Computed values

crystal; case; functional; remark; reaction energy of filling the O vacancy (negative if favourable) (from ½N2, charge 0 when empty and -1 when filled, Fermi level at the conduction band minimum) [eV]; reaction energy of filling the O vacancy (negative if favourable) (from ½N2, charge +2 when empty and -1 when filled, Fermi level at the conduction band minimum) [eV]
N on O's site in amorphous InGaZnO4 (cooled at 270 K/ps); at an O site originally bonded to Ga at 1.84 Å, Zn at 2.05 Å, In at 2.14 Å, Zn at 2.18 Å; HSE06 (relaxed in HSE06); "a learned potential made the glass; not checked against measurements, and a related check on crystals missed; one site in one model"; -0.20; -1.44